DFT results

Within MS0, orthorhombic BaSr2CaS4 (space group Cmmm, #65) (remark: doubtful) is found to have an average electron effective mass of 0.45 m_e.

Y2AgCd (space group P4/mmm) (+1.2% biaxial strain in the (001) plane) was studied in DFT (r2SCAN) (remark: doubtful), where its strain energy equals 2.184 meV per atom.

Within hybrid DFT (HSE06), tetragonal MgZrAg (space group P4/nmm, #129) is found to have a mean density of states in a window of roughly ±0.2 eV centred on EF of 0.281 states/eV per atom, a G_Hill of 42.47 GPa, a Young's modulus (Voigt–Reuss–Hill average) of 105.8 GPa, a single-crystal elastic constant C11 of 127.4 GPa, a single-crystal elastic constant C12 of 36.93 GPa and a single-crystal elastic constant C13 of 53.93 GPa.

Within DFT (r2SCAN), orthorhombic SrPb4Se4S (space group Immm, #71) ((100) in-plane biaxial strain of -2%) is found to have an average electron effective mass of 0.27 m_e.